First-principles data

- MoMnAs (P-43m): DFT-PBEsol N(E) within ~0.4 eV of E<sub>F</sub> 0.470 states/eV per atom, Voigt–Reuss–Hill shear modulus 74.93 GPa, aggregate Young's modulus Y (VRH) 199.3 GPa, maximum phonon frequency at Γ (simulation cell) 334.6 1/cm, energy relative to the F-43m ordering 250.2 meV/atom, Poisson's ratio ν<sub>H</sub> in the Hill approximation 0.330
- strontium copper oxide SrCu<sub>2</sub>O<sub>3</sub> (Pmmn): MS1 N(E) within ~0.4 eV of E<sub>F</sub> 0.293 states/eV per atom